With r2SCAN, we obtain for orthorhombic La2Pd3Au (Fmmm, #69) a product of resistivity and electron mean free path along the least favourable axis of 28.6 ×10⁻¹⁶ Ω m².
Calculations on tetragonal Sc2HfZrO (P4/mmm, #123) with r2SCAN yield a product of resistivity and electron mean free path along the least favourable axis of 22.4 ×10⁻¹⁶ Ω m².
With r2SCAN, we obtain for tetragonal TaRh5Ga4 (P4/mmm, #123) a product of resistivity and electron mean free path along the least favourable axis of 21.8 ×10⁻¹⁶ Ω m².
Calculations on orthorhombic BaIn3 (Cmcm, #63) with r2SCAN yield a product of resistivity and electron mean free path along the least favourable axis of 34.3 ×10⁻¹⁶ Ω m².
Calculations on tetragonal LaRhPtAl2 (P4/nmm, #129) with r2SCAN yield a product of resistivity and electron mean free path along the least favourable axis of 31.2 ×10⁻¹⁶ Ω m².
Calculations on tetragonal TiV4W3 (P4/mmm, #123) with r2SCAN yield a product of resistivity and electron mean free path along the least favourable axis of 6.64 ×10⁻¹⁶ Ω m² and a transport spin polarization P_t of 5 %.
With r2SCAN, we obtain for Gd2MgRhO6 (P21/c) a product of resistivity and electron mean free path along the least favourable axis of 450 ×10⁻¹⁶ Ω m² and a transport spin polarization P_t of 100 %.
Calculations on BaLaRh2Sb2 (P-3m1) with r2SCAN+rVV10 yield a product of resistivity and electron mean free path along the least favourable axis of 243 ×10⁻¹⁶ Ω m².
With r2SCAN, we obtain for Ru2SnSi (P4/mmm) a product of resistivity and electron mean free path along the least favourable axis of 20.0 ×10⁻¹⁶ Ω m².
Calculations on orthorhombic Y3Co2Ge7 (Cmmm, #65) with r2SCAN yield a product of resistivity and electron mean free path along the least favourable axis of 39.0 ×10⁻¹⁶ Ω m².
Calculations on BaZn5 (P6/mmm) with r2SCAN yield a product of resistivity and electron mean free path along the least favourable axis of 14.9 ×10⁻¹⁶ Ω m².
With r2SCAN, we obtain for tetragonal Y2Ni4CuAs3 (P-4m2, #115) a product of resistivity and electron mean free path along the least favourable axis of 34.0 ×10⁻¹⁶ Ω m².
With r2SCAN, we obtain for tetragonal Y2Pd5Sn2 (P4/mmm, #123) a product of resistivity and electron mean free path along the least favourable axis of 36.3 ×10⁻¹⁶ Ω m².
With r2SCAN, we obtain for orthorhombic Fe5RhIr6 (Cmmm, #65) a product of resistivity and electron mean free path along the least favourable axis of 18.6 ×10⁻¹⁶ Ω m².
With r2SCAN, we obtain for triclinic Fe2Co5 (P-1, #2) a product of resistivity and electron mean free path along the least favourable axis of 8.15 ×10⁻¹⁶ Ω m² and a transport spin polarization P_t of 63 %.
Calculations on tetragonal FePd5Cu4 (P4/mmm, #123) with r2SCAN yield a product of resistivity and electron mean free path along the least favourable axis of 16.1 ×10⁻¹⁶ Ω m² and a transport spin polarization P_t of 52 %.
Calculations on tetragonal La2YPd2 (P4/mbm, #127) with r2SCAN yield a product of resistivity and electron mean free path along the least favourable axis of 23.8 ×10⁻¹⁶ Ω m².
Calculations on orthorhombic Pt4Au (Immm, #71) with r2SCAN yield a product of resistivity and electron mean free path along the least favourable axis of 11.7 ×10⁻¹⁶ Ω m².
With r2SCAN, we obtain for tetragonal MgCuAu14 (P4/mmm, #123) a product of resistivity and electron mean free path along the least favourable axis of 10.5 ×10⁻¹⁶ Ω m².
Calculations on monoclinic Hf2TiNi4As4 (Pm, #6) with r2SCAN yield a product of resistivity and electron mean free path along the least favourable axis of 135 ×10⁻¹⁶ Ω m².
Calculations on tetragonal Sc2PtAu (P4/mmm, #123) with r2SCAN yield a product of resistivity and electron mean free path along the least favourable axis of 8.83 ×10⁻¹⁶ Ω m².
With r2SCAN, we obtain for tetragonal Ti5NbGa4 (P4/mmm, #123) a product of resistivity and electron mean free path along the least favourable axis of 122 ×10⁻¹⁶ Ω m² and a transport spin polarization P_t of -5 %.
Calculations on Ga5Al2 (P4/mbm) with r2SCAN yield a product of resistivity and electron mean free path along the least favourable axis of 8.07 ×10⁻¹⁶ Ω m².
Calculations on Pd2PtAu9 (P4/mmm) with r2SCAN yield a product of resistivity and electron mean free path along the least favourable axis of 11.3 ×10⁻¹⁶ Ω m².